Computed values

## CH3NCH(a) → CH3NC(a) + H(a) on the Si-terminated (110) face of Mo5Si3
rev-vdW-DF2 results
remark: this method missed its lab check; the barrier may be too low, as DFT didn't follow the whole path; a much lower path may exist
activation barrier from the adsorbed reactant: 1.25 eV

## Ce-alloyed polar Pca2₁ HfO2 with Ce on 6.25% of cation sites, clamped to the polar phase's (001) plane at +1% biaxial strain, in its own lowest orientation, one quasi-random Hf30Ce2O64 cell
r²SCAN results
remark: not checked against measurements
energy relative to the polar Pca21 film: -5.0 meV per formula unit

## gaseous SeCl(NMe2), name: chloro(dimethylamido)selenium
B2GP-PLYP-D3(BJ)//ωB97X-D3(BJ) results
remark: not checked against measurements; the ion is at best metastable
adiabatic ionization energy: 8.12 eV

## bare rutile SnO2(110), ordered monolayer of the alcohol C18H38O (R-OH → RO* + H*, R = octadecyl, H* on a surface anion)
r2SCAN+rVV10 on rev-vdW-DF2 geometries results
remark: this kind of calculation missed its lab check; sensitive to the slab's thickness; at one density or more, protons moved, so the layer isn't quite the equation's product
packing density with the lowest energy per molecule (out of 2.33, 3.11 and 4.66): 2.33 molecules/nm²